We ran PET-OMat-S (machine-learned potential) on hexagonal Ti₃C₂Ta (P6₃/mmc, no. 194) and found that its softest optical mode frequency at q = 0 (negative if unstable) is 28.82 cm⁻¹.
We ran MACE-MPA-0 (machine-learned potential) on orthorhombic In₃GaPAs₃ (Pmm2, no. 25) and found that its softest optical mode frequency at q = 0 (negative if unstable) is 51.63 cm⁻¹.
We ran MACE-MPA-0 (machine-learned potential) on rhombohedral TiCrO₃ (R3̄, no. 148) and found that its softest optical mode frequency at q = 0 (negative if unstable) is -112.5 cm⁻¹.
When a 2D slab of MoSe₂ (biaxial in-plane strain ε = -3%) is calculated with PET-OMAD-S (machine-learned potential), the softest optical mode frequency at q = 0 (negative if unstable) is 165.4 cm⁻¹.